* tetragonal NbTi2CN2 [I4mm, No. 107], neutral Ti vacancy defect (next to 1 C and 5 N), 54-atom supercell: HSE06 DOS within ~0.4 eV of EF 0.260 states/eV per atom
* rhombohedral Al9Ni4Co2 [R3, No. 146]: PET-OMat-S (machine-learned potential) S-wave velocity of the polycrystalline material 4.050 km s⁻¹, θD from the mean sound velocity 558.8 K
* Pd2Se3 [R-3c], neutral Pd vacancy, 30-atom cell: LDA DOS within ~0.4 eV of EF 0.524 states/eV per atom
* tetragonal CuRbF3 [I4/mcm, No. 140]: r²SCAN+SOC (remark: doubtful: it includes the strain energy of another functional's geometry) ΔHf -2.32 eV/atom
* cubic GaZnScCa [F-43m, No. 216], (110)-oriented surface, 7.3 Å slab: LDA electron work function 3.07 eV
* tetragonal Al4CoGd2Ge2 [I4/mmm, No. 139], (100)-oriented surface, 8.2 Å slab: PBEsol γ_surf 1.55 J m-2
* orthorhombic Sc2S3 [Fddd, No. 70], Co-on-Sc substitution (site 2 of 2), site fraction 1/16: HSE06 cell length a 7.358 angstrom, lattice parameter b 10.33 angstrom, length of lattice vector c 22.03 angstrom, mean distance between the dopant and its 6 nearest neighbours 2.397 angstrom, relative change in mean atomic volume -1.859 %
* rhombohedral YCaSe2 [R-3m, No. 166], Cl-on-Se substitution, site fraction 1/14: r²SCAN+D3(BJ) DOS within ~0.4 eV of EF 0.363 states/eV per atom
* tetragonal Sn6SiO8 [I-4m2, No. 119]: r2SCAN cell length a 7.325 angstrom, length of lattice vector c 10.36 angstrom
* 4H-Ag [P6_3/mmc, No. 194], (10-11)-oriented surface, 6.6 Å slab: r2SCAN DOS within ~0.2 eV of EF 0.314 states/eV per atom
* rhombohedral CdZnCsBO3Cl2 [R3, No. 146]: PBEsol G_Hill 10.33 GPa, VRH Young's modulus 27.78 GPa, highest zone-center phonon frequency of the computed cell 1234 cm⁻¹, ΔE_mix vs. R32 CsZn2BO3Cl2 and R32 CsCd2BO3Cl2 -1.155 meV atom⁻¹, νH 0.344, longitudinal acoustic velocity (polycrystalline average) 3.614 km s⁻¹
* tetragonal AlMo4S8 [I-4m2, No. 119], (001)-oriented surface, 9.7 Å slab: r2SCAN γ_surf 0.45 J m-2
* β1-Ni3Si, As-on-Ni substitution, site fraction 1/24: vdW-DF-cx (remark: doubtful: it includes the strain energy of another functional's geometry) energy of substitution 2.05 eV
* monoclinic TaTiSe4 [C2/m, No. 12]: HSE06 theoretical band gap Eg 0.00 eV
* hexagonal SnAl3Ga2Sr5 [P-6m2, No. 187], Si-on-Ga substitution, site fraction 1/6: HSE06 DOS within ~0.4 eV of EF 0.265 states/eV per atom
* tetragonal Ga2In2Mg [P4/mbm, No. 127], Hg-on-In substitution, site fraction 1/12: PBEsol energy of substitution -0.01 eV
* rhombohedral CrInO2 [R-3m, No. 166]: LDA (remark: doubtful: the moment doesn't fit the electron count, so bands are partly filled on this k-mesh) largest on-site spin moment 2.979 μB
* CuAl2O4 [Fd-3m]: sX-LDA magnetization M 0.14 μB per atom
* tetragonal Cr2La2CSi2 [I4/mmm, No. 139], (100)-oriented surface, 6.0 Å slab: PBEsol+DMFT largest screened d-shell local moment in the paramagnetic phase 1.899 μB, largest equal-time local magnetic moment of any d shell 2.646 μB
* monoclinic Pt2Pd2Fe [Cm, No. 8]: r2SCAN νH 0.359, longitudinal acoustic velocity (polycrystalline average) 4.501 km s⁻¹, S-wave velocity of the polycrystalline material 2.113 km s⁻¹, θD from the mean sound velocity 289.2 K
* trigonal ordered BaCd0.5Zn0.5OS [P3m1, No. 156]: r²SCAN+rVV10 electron effective mass m* 0.27 m_0
* ilmenite-type MnNaCl3, (10-11)-oriented surface, 5.4 Å slab: HSE06 (remark: doubtful: the result may have an error that comes from the set-up or the analysis) largest on-site spin moment 4.526 μB
* 2H-YCuO2 [P63/mmc], Pb substituting for Cu, 1 in 8: mBEEF total spin moment ms of the cell 0.999 μB, largest on-site spin moment 0.245 μB
* W3MoC4, (100) film, about 7 Å thick ({11-20} on the underlying hexagonal axes), with Cr for the outermost Mo: HSE06 theoretical band gap Eg 0.00 eV
* monoclinic ZnNaRbS2 [C2/c, No. 15]: SOGGA harmonic mean of the directional hole effective masses 0.776 m_0
* cubic CuZn7Zr8 [Fd-3m, No. 227], distant pair: vdW-DF DOS within ~0.4 eV of EF 0.678 states/eV per atom
* tetragonal GaHfS [P4/nmm, No. 129], neutral S interstitial, 48-atom supercell: r2SCAN DOS within ~0.4 eV of EF 0.241 states/eV per atom
* Ta3NbPd8 [Immm]: PBEsol (remark: doubtful: it relaxed to a cell whose proportions differ from the given one's by over 8%) atomic volume 15.5 Å3/atom
* monoclinic PtSnS3Se [Cm, No. 8]: HSE06+D3(BJ) (remark: doubtful) electron effective mass m* 0.42 m_0
* HfPd3Te7Se [P3m1], S substituting for Te (site 2 of 7), 1 in 21: r²SCAN+rVV10 energy of substitution 0.14 eV
* rhombohedral PtRu [R-3m, No. 166], (11-20)-oriented surface, 6.8 Å slab: PBEsol γ_surf 2.71 J m-2
* Ag2CuAl2 [Imm2], neutral Cu-on-Ag antisite (next to 6 Ag, 2 Al and 4 Cu), 35-atom cell: LDA DOS within ~0.4 eV of EF 0.306 states/eV per atom